{"compound": "Sr2Ag2NiO2Se2", "space_group": "I4/mmm, tetragonal", "system": "point defect Sr_i⁰, periodic cell with 36 atoms", "method": "GGA-PBEsol", "remark": "doubtful", "mean density of states in a window of roughly ±0.4 eV centred on E_F [states/eV per atom]": 0.257, "total spin magnetic moment of the cell [μ_B]": 0.032, "maximum spin magnetic moment on a single atom [μ_B]": 0.576, "spin polarization P close to the Fermi level [%]": -30.39}
{"compound": "BiSbTe2Se", "system": "2D sheet", "method": "PBEsol+D3(BJ)", "EA [eV]": 4.70}
{"compound": "indium chromium sulfide InCrS3", "space_group": "Cmc21, orthorhombic", "system": "2D sheet, 2-layer", "method": "r²SCAN", "magnetization M [μB per atom]": 0.60}
{"compound": "Ti-V-Mo compound Ti2VMo2", "system": "thin film exposing the (0001) face, ~14 Å thick, indexed on the ordered crystal's axes, outermost Ti replaced by Hf", "method": "rMS-RPBEl", "vacuum work function [eV]": 2.90}
{"compound": "B1 HfN", "system": "point defect Sb_Hf, substitution level 1/27", "method": "r²SCAN", "mean density of states in a window of roughly ±0.4 eV centred on E_F [states/eV per atom]": 0.283}
{"compound": "Sc-Hf-Zn compound ScHf2Zn9", "system": "thin film exposing the (100) face, thickness: approx. 8 Å, indexing: ordered cell", "method": "GGA-PBEsol", "mean density of states in a window of roughly ±0.2 eV centred on E_F [states/eV per atom]": 0.623}
{"compound": "Nb-Rh compound NbRh3", "space_group": "Pm-3m, cubic", "system": "(311) facet, t_film = 7.0 Å", "method": "GGA-PBEsol", "vacuum work function [eV]": 4.40}
{"compound": "Ti-Ru-Co-Al compound TiRuCoAl", "space_group": "F-43m, cubic", "system": "(110) facet, t_film = 6.3 Å", "method": "r2SCAN+rVV10", "vacuum work function [eV]": 4.59}
{"compound": "niobium telluride Nb2Te", "space_group": "P4/nmm, tetragonal", "system": "2D sheet, thickness 1 layer", "method": "r2SCAN+D3(BJ)-ATM", "cleavage energy E_cl [J/m²]": 0.46}
{"compound": "lanthanum yttrium arsenide LaY5As6", "space_group": "C2/m, monoclinic", "system": "(010) facet, t_film = 18.5 Å", "method": "r²SCAN", "mean distance to the closest neighbouring atom [Å]": 2.880, "distance between the top and bottom atomic planes of the slab [Å]": 16.86, "shortest nearest-neighbor distance [Å]": 2.792}
{"compound": "Hf2NiAsP(10-10) slab", "space_group": "P63/mmc, hexagonal", "system": "t_film = 6.5 Å", "method": "DFT-LDA", "vacuum work function [eV]": 3.95}
{"compound": "Cd2Hg3ZnS6", "space_group": "P3m1", "system": "As substituting for S (site 5 of 6), 1 in 24", "method": "HSE", "calculated E_gap (HOMO-LUMO) [eV]": 0.000}